Compound; Space group; Theory; Remark; Result
Tl₄Al₄P₄SbAs₃; P3m1; DFT (r2SCAN); -; "crystal density 5.636 g/cc; mean NN distance 2.515 Å; unit-cell parameter a 8.280 Å; c-axis lattice parameter 6.927 Å; mean interatomic distance between arsenic and its 4 nearest neighbouring atoms 2.588 Å; mean interatomic distance between antimony and its 4 nearest neighbouring atoms 2.716 Å"
Hf₅WMo₂N₈; Pm; DFT (LDA); -; "crystal density 13.36 g/cc; mean NN distance 2.184 Å; unit-cell parameter a 5.099 Å; b lattice parameter 5.698 Å; c-axis lattice parameter 5.906 Å; angle β between the conventional lattice vectors a and c 90.11 deg"
Zr₂N₂O; Cm; DFT-PBEsol; -; "crystal density 6.300 g/cc; mean NN distance 2.123 Å; unit-cell parameter a 13.42 Å; b lattice parameter 3.300 Å; c-axis lattice parameter 8.205 Å; angle β between the conventional lattice vectors a and c 99.77 deg"
ZrSnGe2O8; P-1; DFT-PBEsol; -; "crystal density 6.665 g/cc; mean NN distance 1.913 Å; unit-cell parameter a 4.926 Å; b lattice parameter 4.939 Å; c-axis lattice parameter 4.979 Å; mean interatomic distance between tin and its 6 nearest neighbouring atoms 2.088 Å"
In₄AlGaP₂As₄; P1; DFT-PBEsol; -; "crystal density 5.021 g/cc; mean NN distance 2.457 Å; unit-cell parameter a 7.176 Å; b lattice parameter 7.190 Å; c-axis lattice parameter 7.198 Å; mean interatomic distance between gallium and its 4 nearest neighbouring atoms 2.442 Å"
MgCd₄O₅; Cm; DFT-PBEsol; -; "crystal density 6.013 g/cc; mean NN distance 2.105 Å; unit-cell parameter a 11.66 Å; b lattice parameter 3.491 Å; c-axis lattice parameter 8.629 Å; angle β between the conventional lattice vectors a and c 119.4 deg"
CsBa; Pm-3m; DFT-PBEsol; -; "crystal density 2.960 g/cc; mean NN distance 4.618 Å; mean interatomic distance between barium and its 8 nearest neighbouring atoms 4.618 Å; mean interatomic distance between cesium and its 8 nearest neighbouring atoms 4.618 Å"
SnGe₂N₄; P2₁/m; DFT-PBEsol; doubtful; crystal density 5.526 g/cc
SnGeSeS3; P1; DFT-PBEsol; -; "crystal density 3.861 g/cc; mean NN distance 2.286 Å; unit-cell parameter a 5.685 Å; b lattice parameter 5.787 Å; c-axis lattice parameter 6.229 Å; mean interatomic distance between sulfur and its 2 nearest neighbouring atoms 2.329 Å"
CdHgTe2; P-4m2; DFT-PBE; -; "crystal density 6.447 g/cc; mean NN distance 2.872 Å; mean interatomic distance between cadmium and its 4 nearest neighbouring atoms 2.869 Å; mean interatomic distance between mercury and its 4 nearest neighbouring atoms 2.881 Å"
HfMn₃Fe₃Si₄Ge₂; P1; DFT-PBEsol; not the ground state; "crystal density 7.869 g/cc; mean NN distance 2.416 Å; unit-cell parameter a 4.878 Å; b lattice parameter 4.897 Å; c-axis lattice parameter 7.800 Å; mean interatomic distance between germanium and its 6 nearest neighbouring atoms 2.497 Å"
AlInSb2; P-4m2; DFT-PBE; -; "crystal density 4.825 g/cc; mean NN distance 2.751 Å; mean interatomic distance between aluminum and its 4 nearest neighbouring atoms 2.719 Å; mean interatomic distance between indium and its 4 nearest neighbouring atoms 2.848 Å"